We ran PBE0-D3(BJ)//ωB97X-D3(BJ) on gas-phase negative ion formation via e⁻ + BI2 → BI + I⁻ (remark: not checked against measurements) and found that its minimum energy thermochemically required for the reaction at 0 K is -0.50 eV.

When electron-impact ion-pair formation from gas-phase CoF2(NH2) producing CoF2⁻ and NH2⁺ is calculated with CCSD(T)//ωB97X-D3(BJ) (remark: not checked against measurements; spin-contaminated), the minimum energy thermochemically required for the reaction at 0 K is 10.95 eV.

We ran PBE0-D3(BJ)//ωB97X-D3(BJ) on the gas-phase dissociative electron attachment e⁻ + SiH3(StBu) → SiH3⁻ + StBu (remark: not checked against measurements) and found that its minimum energy thermochemically required for the reaction at 0 K is 2.20 eV.

We ran B2GP-PLYP-D3(BJ)//ωB97X-D3(BJ) on the gas-phase dissociative ionization e⁻ + ZnEt(NHMe) → ZnEt + NHMe⁺ (rearranged) + 2 e⁻ (remark: not checked against measurements) and found that its minimum energy thermochemically required for the reaction at 0 K is 9.12 eV.

We ran PBE0-D3(BJ)//ωB97X-D3(BJ) on the gas-phase ion-pair formation e⁻ + BCl2(NEt2) → BCl2⁻ + NEt2⁺ (rearranged) + e⁻ (remark: not checked against measurements) and found that its minimum energy thermochemically required for the reaction at 0 K is 9.17 eV.

We ran r2SCAN-D4//ωB97X-D3(BJ) on the gas-phase EI fragmentation TiFCl3 + e⁻ → [TiCl3]⁺ + F + 2e⁻ (remark: not checked against measurements) and found that its minimum energy thermochemically required for the reaction at 0 K is 14.44 eV.

We ran B2GP-PLYP-D3(BJ)//ωB97X-D3(BJ) on the gas-phase dissociative ionization e⁻ + TaF5(thf) → TaF4(thf)⁺ + F + 2 e⁻ (thf: tetrahydrofuran) (remark: not checked against measurements) and found that its minimum energy thermochemically required for the reaction at 0 K is 12.32 eV.

We ran r2SCAN-D4//ωB97X-D3(BJ) on the gas-phase ion-pair formation e⁻ + TeH(CF3) → TeH⁻ + CF3⁺ + e⁻ (remark: not checked against measurements) and found that its minimum energy thermochemically required for the reaction at 0 K is 9.15 eV.

When the reaction SF4Cl(g) + e⁻ → SF3Cl⁺(g, loosely bound complex) + F(g) + 2e⁻ is calculated with r2SCAN-D4//ωB97X-D3(BJ) (remark: not checked against measurements), the minimum energy thermochemically required for the reaction at 0 K is 12.68 eV.

We ran ωB97M-V//ωB97X-D3(BJ) on the gas-phase dissociative ionization e⁻ + SnH2(OMe)2 → SnH2(OMe)⁺ + OCH3 + 2 e⁻ (remark: not checked against measurements) and found that its minimum energy thermochemically required for the reaction at 0 K is 10.60 eV.

We ran B2GP-PLYP-D3(BJ)//ωB97X-D3(BJ) on the gas-phase dissociative ionization e⁻ + SiMe2(OH)2 → SiMe(OH)2 + CH3⁺ + 2 e⁻ (remark: not checked against measurements) and found that its minimum energy thermochemically required for the reaction at 0 K is 13.73 eV.

We ran CCSD(T)//ωB97X-D3(BJ) on the gas-phase EI fragmentation ReO2(NH2) + e⁻ → [ReO(NH2)]⁺ + O + 2e⁻ (remark: not checked against measurements; some of this molecule's thresholds have a large triples correction) and found that its minimum energy thermochemically required for the reaction at 0 K is 15.22 eV.

We ran CCSD(T)//ωB97X-D3(BJ) on the gas-phase dissociative electron attachment e⁻ + PhCHO → Ph + HCO⁻ (parent molecule: benzaldehyde) (remark: not checked against measurements) and found that its minimum energy thermochemically required for the reaction at 0 K is 3.91 eV.

We ran PBE0-D3(BJ)//ωB97X-D3(BJ) on the gas-phase ion-pair formation e⁻ + SiF2ClBr → SiF2Br⁺ + Cl⁻ + e⁻ (remark: not checked against measurements) and found that its minimum energy thermochemically required for the reaction at 0 K is 9.72 eV.

When the Ir(PF3) + Cl⁺ + 2e⁻ channel in the electron ionization of gas-phase IrCl(PF3) is calculated with B2GP-PLYP-D3(BJ)//ωB97X-D3(BJ) (remark: not checked against measurements), the minimum energy thermochemically required for the reaction at 0 K is 16.10 eV.

When the gas-phase dissociative ionization e⁻ + SiMe(OH)3 → SiMe(OH)2⁺ + OH + 2 e⁻ is calculated with B2GP-PLYP-D3(BJ)//ωB97X-D3(BJ) (remark: not checked against measurements), the minimum energy thermochemically required for the reaction at 0 K is 12.04 eV.